Computed values

Task: estimate the RPBE result for SrPd5 (P6/mmm) (remark: not checked against measurements).
Answer: ħ²ω_p² (Drude, E ∥ a) 16.0 eV² and cc component of the squared intraband plasma frequency, (ħω_p,cc)² 25.0 eV²

Task: estimate the r²SCAN molecular dynamics result for the recoil ejection of O from the surface of bare amorphous HfO2 (outermost surface O, 2-fold coordinated to Hf, one run after a 10.46 eV kick straight out along the normal, lateral cell area 1.19 nm², 0 K) (remark: a learned potential made the glass).
Answer: magnetic moment from the spin density inside the O's atomic spheres at a simulation time of 4.93 fs 0.00 μ_B, magnetic moment from the spin density inside the O's atomic spheres at a simulation time of 10.66 fs 0.00 μ_B, magnetic moment from the spin density inside the O's atomic spheres at a simulation time of 16.67 fs 0.62 μ_B, magnetic moment from the spin density inside the O's atomic spheres at a simulation time of 25.9 fs 1.07 μ_B, magnetic moment from the spin density inside the O's atomic spheres at a simulation time of 36.91 fs 1.17 μ_B and magnetic moment from the spin density inside the O's atomic spheres at a simulation time of 49.61 fs 1.26 μ_B

Q: What does r²SCAN with HSE06 band edges give for Au(i) in monoclinic Ga2O3 (remark: a lower state may be missing; an unsure finite-size correction; such peaks were too low in GaN)?
A: The luminescence peak if a centre of charge +3 captures an electron radiatively is 1.11 eV.

Q: What does r²SCAN+rVV10 give for a surface N atom (bonded to 3 Al, and to Al of the adsorbate; 1.7 Å below the adsorbate-free surface's top heavy atom) beside the adsorbed product of the step N-H* + AlCl3 → N-AlCl2* + HCl on AlN(10-10), with one NH2 on each top Al and one H on each top N (coverage 1.08 per nm²) (remark: the product may have lower forms)?
A: The d_min(N–Al) is 1.90 Å, the N-Al bond length (max) is 1.91 Å and the nitrogen–aluminum bond distance to the adsorbate is 1.88 Å.

Task: estimate the r²SCAN result for La2O3 (P-3m1) (A-type structure, in shear on (10-11) along [-12-10], other stresses relaxed) (remark: the indices depend on the axes' setting, which may be turned 180° about c from the usual one).
Answer: initial shear modulus 19.7 GPa

Task: estimate the LAK on r²SCAN geometries result for an In atom (neighbours O at 2.05, 2.13, 2.14, 2.21, 2.34 and 2.41 Å; nearest metal In at 3.09 Å; 5.46 Å from the defect) at an O vacancy (charge +1; the missing O was bonded to 2 In and 1 Ga; nearest metals Ga at 1.9 Å, In at 2.1 Å, In at 2.7 Å, Ga at 3.5 Å and Ga at 3.5 Å) in non-crystalline In-Ga oxide of metal composition In:Ga = 1:2 (remark: a learned potential made the glass; this form is never the stable one in HSE06).
Answer: integrated s spin density within the atom's PAW sphere 0.001 electrons, p-projected spin density integrated over the atomic PAW sphere 0.001 electrons and on-site d spin population (PAW sphere) 0.001 electrons

Q: What does RPBE//rev-vdW-DF2 give for RuF5* + AlH2* → RuF4* + AlH2F* on Ru(0001) (remark: further bonds break past the saddle)?
A: The reaction barrier referenced to the separately adsorbed reactants is 0.25 eV.

Q: What does r²SCAN give for an O atom (bonded to 1 In and 2 Ga; 2.27 Å from the defect) at interstitial H (charge -1; as H on metal; nearest metals Ga at 1.7 Å, In at 1.7 Å, Ga at 2.6 Å, In at 2.9 Å and In at 3.4 Å) in non-crystalline In-Ga oxide of metal composition In:Ga = 3:1 (remark: such values missed their lab check; a learned potential made the glass; usually not the lowest form at this charge; includes a lasting rearrangement of the glass)?
A: The C_Q(¹⁷O) is 4.35 MHz and the EFG tensor asymmetry is 0.74.

Q: What does harmonic transition-state theory on r²SCAN+rVV10//rev-vdW-DF2 give for the reaction Ti(CH3CH(CH3)O)2(NH)* → Ti(CH3CH(CH3)OH)(CH3CH(CH3)O)N* on N/Ti-terminated TiN(100) (remark: the same calculation in rev-vdW-DF2 missed its lab check on barriers)?
A: The 200 °C forward rate constant, log10(k/s⁻¹) is -8.5, the 300 °C forward rate constant, log10(k/s⁻¹) is -4.9, the 400 °C forward rate constant, log10(k/s⁻¹) is -2.3 and the log10 kr (s⁻¹) for the reverse reaction at 300 °C is 10.8.

Task: estimate the transition-state theory with Eckart tunneling on PW6B95-D3(BJ)//ωB97X-D3(BJ) result for the gas-phase reaction C6H5NH2 + cyclo[OSiH2OSiH2OSiH2] → C6H5NHSiH2OSiH2OSiH2OH (second reactant: a molecular model of a siloxane ring of three Si; surface modeled: silica) (remark: not checked against measurements).
Answer: log10 rate constant (cm3 molecule-1 s-1, 100 °C, high-P limit) -32.4, log10 rate constant (cm3 molecule-1 s-1, 200 °C, high-P limit) -28.7, log10 rate constant (cm3 molecule-1 s-1, 300 °C, high-P limit) -26.4 and log10 rate constant (cm3 molecule-1 s-1, 400 °C, high-P limit) -24.7

Q: What does HSE give for an O vacancy holding one H (charge 0; as H on metal; the missing O was bonded to 2 In, 1 Ga and 1 Zn; nearest metals In at 1.7 Å, In at 1.8 Å, Ga at 2.5 Å, Zn at 2.6 Å and Zn at 3.2 Å) in amorphous oxide with a metal composition of In:Ga:Zn = 2:1:3 (remark: not checked against measurements; a learned potential made the glass)?
A: The E(q) − [E(q+1) + E(q−1)]/2 (positive means charge state q is never stable) is 0.93 eV.

Q: What does HSE give for OH_Se in free-standing monolayer 1T-SnSe2 (remark: a shallow level, mostly set by the cell's size; depends on the cell's size; such values missed their lab check)?
A: The (0/+1) donor level above the valence band is 1.16 eV, the (0/+1) donor level below the conduction band is 0.37 eV and the CTL (+1/0) w.r.t. vacuum is -5.42 eV.

Task: estimate the r²SCAN+rVV10 result for the reaction Zr* + 4 F* + 3 CH4(g) → Zr vacancy + ZrF(CH3)3(g) + 3 HF(g) at a top Zr atom (originally bonded to already come out onto the surface, 6.4 Å from its site, and has 6 F) on fluorinated m-ZrO2(-111), F areal density 18.0 × 10¹⁴ cm⁻² (rebuilt surface, 1.33 nm² simulation cell) (remark: this method missed its lab check on which materials etch; the surface has many rebuilt forms, and lower ones may exist; the surface is metastable, as it has a lower form).
Answer: overall reaction energy, normalised to the number of atoms removed 9.96 eV

Task: estimate the r²SCAN+rVV10//rev-vdW-DF2 result for *CH2NH2 → *CH2NH + *H on the Hf/N-terminated HfN(100) facet (remark: the same calculation in rev-vdW-DF2 missed its lab check; the program warned about an electronic state; the barrier may be too low, as DFT didn't follow the whole path).
Answer: activation energy from the adsorbed reactant 1.16 eV

Task: estimate the optB88-vdW//rev-vdW-DF2 result for the reaction CH4* → CH3* + H* on Si-terminated TiSi(210) (axes b < c < a) (remark: the same calculation in rev-vdW-DF2 missed its lab check).
Answer: activation energy from the adsorbed reactant 1.18 eV and ETS relative to the gas-phase reactant 0.91 eV

Task: estimate the HSE result for N(i) in rhombohedral AlF3 (Δμi = 0 for all elements, relative to the elemental phases) (remark: a lower state may be missing; not checked against measurements).
Answer: formation energy for EF in the middle of the band gap 5.74 eV, most stable charge state with the Fermi level at midgap 0.00 e, ΔEf(q = +1) with the Fermi energy at the VBM 2.91 eV, ΔEf(q = 0) with the Fermi energy at the VBM 5.74 eV and ΔEf(q = -1) with the Fermi energy at the VBM 12.75 eV

Task: estimate the HSE06-D3(BJ)//r²SCAN+rVV10 result for the reaction Hf* + 4 F* + 2 HCl(g) → Hf vacancy + HfF2Cl2(g) + 2 HF(g) at a top Hf atom (originally bonded to 6 F) on HfF4 (100) (1.52 nm² supercell) (remark: r2SCAN+rVV10 missed its lab check on which materials etch).
Answer: overall reaction energy, normalised to the number of atoms removed 3.48 eV

Q: What does ωB97X-D3(BJ) give for gaseous IrHCl3⁻ (singlet, anion of: trichlorohydridoiridium)?
A: The ZPE is 0.303 eV, the lowest harmonic vibrational wavenumber is 83 cm^-1 and the max. harmonic vib. freq. is 2496 cm^-1.

Task: estimate the r²SCAN result for C(P) in zinc-blende GaP (charge state -1).
Answer: C off-site displacement Δr 0.00 Å

Task: estimate the r²SCAN result for N on O's site in amorphous InGaZnO4 of low density (4.75 g/cm³) (at an O site originally bonded to Ga at 1.82 Å, In at 2.15 Å, In at 2.16 Å) (remark: a learned potential made the glass; not checked against measurements, and a related check on crystals missed; a single hole may be bound too weakly; one site in one model).
Answer: (-1/0) acceptor level below the conduction band 0.53 eV and (-1/0) acceptor level above the valence band 1.07 eV

Task: estimate the r²SCAN with HSE06 band edges result for Co(i) in zincite (ZnO) (remark: a lower state may be missing; such peaks were too low in GaN).
Answer: peak photon energy emitted if hole capture by the +1 charge state is radiative 0.65 eV

Q: What does CCSD(T)//PBE0-D3(BJ) give for the gas-phase reaction PH2(NiPr2) → PH2(NHiPr) + propene (remark: not checked against measurements)?
A: The ΔH_rxn at 298 K is 61.7 kJ mol⁻¹.

Task: estimate the r²SCAN-D4//ωB97X-D3(BJ) result for gaseous Hf(NMe2)3 (name: tris(dimethylamido)hafnium) (remark: not checked against measurements; more diffuse functions might bind the anion more).
Answer: adiabatic electron affinity Eea 0.08 eV and anion VDE 0.11 eV

Task: estimate the DFT-LDA result for perovskite-type SrTiO3 in which hafnium replaces 6 of the titanium atoms in 8 formula units (one SQS supercell, lattice and ions fully relaxed) (remark: not checked against measurements).
Answer: total energy minus the combined energy of 0.25 SrTiO3 and 0.75 SrHfO3, each in the perovskite structure 57.7 meV per formula unit